When monoclinic ordered Hg0.25Zn0.75S (Pm) (+1% biaxial strain in the (010) plane) is calculated with DFT-PBEsol, the energy relative to the unstrained structure is 1.586 meV/atom and the mean in-plane stress σ_∥ (positive = tensile) is 1.233 GPa.
When trigonal MgHg5Se3Te3 (P3m1) is calculated with DFT-PBEsol (remark: doubtful), the lattice constant c is 21.82 Å.
When monoclinic Ga3Al2BN6 (Cm) is calculated with revTPSS, the average volume per atom is 10.2 Å3/atom.
We ran rigid-ion Morse (force field) on rhombohedral CuAlTi2O6 (R3) (-3% uniaxial strain along [1-100], other dimensions held) and found that its frequency of the lowest Γ-point optical mode (negative values denote imaginary frequencies) is 127.2 cm^-1.
We ran DFT-PBE on a sheet of W2Se3O (remark: doubtful) and found that its ionization energy is 4.55 eV.
When tetragonal Ca2ZnAs2 (I4/mmm) is calculated with PBEsol+D3(BJ), the average volume per atom is 25.6 Å3/atom.
We ran DFT (LDA) on monoclinic Ti2PtNiSi4 (Pm) (+1% biaxial strain in the (001) plane, other dimensions held) and found that its near-Fermi-level density of states (DOS, window half-width ≈ 0.2 eV) is 0.331 states/eV per atom, its energy relative to the unstrained structure is 2.904 meV/atom and its mean in-plane stress σ_∥ (positive = tensile) is 3.377 GPa.
When trigonal Ge2SbAsSe5 (P3m1) is calculated with rev-vdW-DF2, the theoretical density is 5.685 g cm⁻³, the average nearest-neighbour interatomic distance is 2.769 Å, the a is 3.953 Å, the lattice constant c is 15.90 Å and the average distance from the Se site to the atoms in its nearest-neighbour shell is 2.821 Å.
We ran DFT-r2SCAN on ZrWC2 (R-3m) (remark: doubtful: it includes the strain energy of another functional's geometry) and found that its ΔE_f is -0.52 eV per atom.
We ran GLLB-SC on monoclinic Mg3Be3Zn2S8 (C2/m) (at 8 GPa) and found that its average electron effective mass is 0.41 m_0.
We ran MACE-MPA-0 (machine-learned potential) on MnFe2Co (Immm) and found that its ΔE_f is 0.02 eV per atom.
When hexagonal ordered W0.75Mo0.25S2 (P-6m2) is calculated with GFN1-xTB (tight binding), the average electron effective mass is 0.89 m_0.